Calculated properties

1. Zr3Pt2Si4 (C2/m), +1.5% biaxial strain in the (010) plane, other dimensions held: TASK reflectivity R(λ = 589 nm) 52.57 %, real refractive index (589 nm) 3.449, imaginary part of the refractive index at 589 nm 3.048, real refractive index (193 nm) 1.987, imaginary part of the refractive index at 193 nm 2.165
2. Cd4HgS3Te2 (Cm): PBEsol ΔEf -0.44 eV per atom
3. RhGa2 (Fm-3m): PBEsol ΔEf -0.44 eV per atom
4. C4H8Cl2N8Zn (P21/c): LDA hole effective mass mh* harmonically averaged over directions 6.987 mₑ